DFT results

We ran r2SCAN meta-GGA on NaPu(SO₄)₂ (I-4) and found that its energy above the ground-state hull is 0.0 meV per atom, its cohesive energy (E_coh) is 4.86 eV atom⁻¹, its ρ is 5.44 g/cm3 and its E_form (SOC) is -2.100 eV atom⁻¹.